Formula & Symmetry & Case & Method & Remark & Result \\
\hline
2×1-reconstructed Si(001) with rebonded SB steps, otherwise H-terminated & - & reaction GeH4(g) → GeH3* + H* (dissociative adsorption) at two neighbouring rebonded atoms at a step's foot (bare Ge and bare Ge), cell cross-section 4.73 nm² parallel to the surface & transition-state theory on HSE06-D3(BJ)//r2SCAN+rVV10 & r2SCAN+rVV10 missed its lab check on barriers & log10 of the surface reaction rate constant in s⁻¹, starting from the adsorbed state, at 800 °C 11.2; log10 of the surface reaction rate constant in s⁻¹, starting from the adsorbed state, at 1000 °C 11.3 \\
protonolysis reaction AlCl3(g) + HCOOH(g) → Al(HCOO)Cl2(g) + HCl(g) & - & - & ωB97X-D3(BJ) & - & ΔS_rxn at 298 K and 1 bar -27.5 J/(mol K); zero-point energy difference (products minus reactants) -9.4 kJ/mol \\
Ni2Si & Pnma, #62 & Ni randomly substituted for Si, defect-to-lattice-site ratio 6.2:100, corresponding to 19% of the silicon positions & PBEsol & - & theoretical density 7.95 g/cm3; relative volume difference from the pristine crystal with the same number of sites (uncertain by 0.5 percentage points or more) -0.6 % \\
amorphous InGaZnO4 quenched at 3 K/ps & - & O atom (bonded to 1 In, 1 Ga and 2 Zn; 3.07 Å from the defect) at an O vacancy (charge +2; the missing O was bonded to 1 In, 1 Ga and 2 Zn; nearest metals Zn at 2.1 Å, Zn at 2.3 Å, In at 2.5 Å, Zn at 3.0 Å and Ga at 3.1 Å) & HSE06 on r2SCAN geometries & such values missed their lab check; a learned potential made the glass; includes a lasting rearrangement of the glass & oxygen-17 quadrupolar coupling C_Q -1.73 MHz \\
clean W(110) & - & bis(cyclopentadienyl)dimethylhafnium adsorbed on a full inhibitor layer of 3-hexyne (bound by hexyne → C6H9* + ½ H2; 3.4 per nm²), less one molecule per cell,, cell footprint 1.48 nm² & r2SCAN+rVV10 & - & min. d(H···H) between adsorbate and inhibitor 2.10 angstrom; vertical distance of the precursor's Hf above the undisturbed layer's highest heavy atom 2.0 angstrom; net Bader charge of the adsorbed molecule -0.01 e \\
gas-phase dissociative ionization e⁻ + MnMe → Mn⁺ + CH3 + 2 e⁻ & - & - & CCSD(T)//ωB97X-D3(BJ) & not checked against measurements; a ground state's spin is unsure & thermodynamic threshold energy at 0 K 8.73 eV \\
the gas-phase dissociation MoCl3(PMe3) → MoCl3 + PMe3 & - & - & r2SCAN-D4//ωB97X-D3(BJ) & not checked against measurements; a ground state's spin is unsure & bond dissociation energy at 0 K 1.52 eV \\
MoOCl2* → MoOCl* + Cl* on the Si-terminated tetragonal MoSi2(112) surface & - & - & harmonic transition-state theory on optB88-vdW//rev-vdW-DF2 & the same calculation in rev-vdW-DF2 missed its lab check on barriers & decadic logarithm of the forward rate coefficient in s⁻¹ at 200 °C 11.6; decadic logarithm of the forward rate coefficient in s⁻¹ at 300 °C 11.8; decadic logarithm of the forward rate coefficient in s⁻¹ at 400 °C 12.0; log₁₀(k_−1/s⁻¹), reverse step, per site with θ = 1 for each reacting adsorbate, T = 300 °C 4.6 \\
HfZrO4 & Pc, #7 & N_i diffusion, an ordered alloy, path: the lowest for long-range travel along one line, charge +3 & PBEsol & a rival form or path lies close; not checked against measurements & minimum eigenvalue of ΔPij = Pij(saddle) − ⟨Pij(ground state)⟩, averaged over orientations, P being the elastic dipole tensor (positive for expansion) -12.2 eV; intermediate principal value of the saddle-point elastic dipole tensor relative to the orientation-averaged ground state (positive = expansive) 1.3 eV; largest principal value of the saddle-point elastic dipole tensor relative to the orientationally averaged ground-state dipole tensor (positive for lattice expansion) 11.2 eV \\
MoO2Cl adsorbed on Mo/N-terminated β-Mo2N(001) & - & - & detailed balance with unit sticking on RPBE//rev-vdW-DF2 & the same calculation in rev-vdW-DF2 missed its lab check on binding energies & log₁₀ of the desorption rate coefficient in s⁻¹ at 200 °C -21.0; log₁₀ of the desorption rate coefficient in s⁻¹ at 300 °C -14.0; log₁₀ of the desorption rate coefficient in s⁻¹ at 400 °C -9.2 \\
alpha-Al2O3 & R-3c & Y on Al's site, net spin 1 μB at charge +1 and 0 μB at charge 0 & r2SCAN & one charge would lose its carrier to a band; depends on the cell's size; such values missed their lab check & ħω_eff, charge state q = +1, along the +1/0 configuration coordinate 37 meV; relaxation energy in charge state 0, from the equilibrium geometry of charge state +1 0.51 eV; dimensionless Huang–Rhys coupling constant S for the defect relaxing in charge state 0 from its charge +1 geometry 5.6; ħω_eff, charge state q = 0, along the +1/0 configuration coordinate 59 meV; emission linewidth at 0 K for electron capture by the +1 charge state 0.54 eV \\
gas-phase dissociative ionization e⁻ + Ir(acac)3 → Ir(acac)2 + acac⁺ (rearranged) + 2 e⁻ & - & acac: acetylacetonato & PBE0-D3(BJ)//ωB97X-D3(BJ) & not checked against measurements & thermodynamic threshold energy at 0 K 11.64 eV \\
dissociative ionization of gaseous Bi(SiH3) by electron impact yielding Bi⁺ + SiH3 + 2 e⁻ & - & - & r2SCAN-D4//ωB97X-D3(BJ) & not checked against measurements; an atom's spin-orbit lowering may be too small & thermodynamic threshold energy at 0 K 9.42 eV \\
the reaction H2* → 2 H* on Ir(111) precovered with 23.3 B per nm² & - & 1.03 nm² cell & r2SCAN+rVV10//rev-vdW-DF2 & the same calculation in rev-vdW-DF2 missed its lab check on clean surfaces' barriers; the search may have missed a lower arrangement of the layer; the clean surface's value is doubtful & change in apparent activation energy relative to the clean surface, both measured from the gas phase 0.24 eV \\
(0001) face of ruthenium with 25% of its hcp hollows filled by oxygen in a 2×2 superstructure & - & C atom (in C11H13Hf; bonded to H, 2 C and Hf; one of 10 alike) of reacted HfCp2Me2 (split into C11H13Hf (on O) and CH3 (on Ru)), at a coverage of 0.99/nm² & r2SCAN ΔSCF on r2SCAN+rVV10 geometries & its lab check passed, but had no case like this; other products may be lower & C 1s XPS peak position on a Fermi-referenced binding-energy scale calibrated with one measured line 284.72 eV \\
gas-phase reaction AlH2Br → AlHBr + H & - & - & a collision-limit estimate on ωB97M-V//PBE0-D3(BJ) & not checked against measurements & maximum possible log10 k∞ at 200 °C, k∞ in s⁻¹ -22.1; maximum possible log10 k∞ at 300 °C, k∞ in s⁻¹ -15.3; maximum possible log10 k∞ at 400 °C, k∞ in s⁻¹ -10.5 \\